[hybrid DFT (HSE06)] CsYbP (P4/nmm, tetragonal): calculated min. direct gap = 1.38 eV
[VASP (PBEsol)] Ti Σ7(213̄0) grain boundary with Ni and S solutes: interface separation work (W_sep) = 3.41 J/m^2, energy change on solute segregation = -1.09 eV per solute, GB excess volume = 0.527 angstrom
[DFT (r2SCAN)] C15b YMgNi₄ (remark: the magnetic order is undecided): maximum local magnetic moment = 0.16 Bohr magnetons, saturation magnetization = 0.07 T, absolute spin polarisation at the Fermi level = 27 %, energy of the lowest non-ferromagnetic order relative to the ferromagnetic state = 1 meV per magnetic atom
[our DFT code (r²SCAN)] (Mg, Si) co-doped AlN–9% GaN (10^15.2 cm⁻³ Mg, 10^16 cm⁻³ Si) annealed at 1125 °C after growth at 1125 °C in 10^0 bar of hydrogen at anion share 1 (remark: hydrogen from H2 or its compound with the anion, whichever gives it the lower chemical potential): electron chemical potential at 300 K = 4.34 eV, acceptor ionization energy = 0.300 eV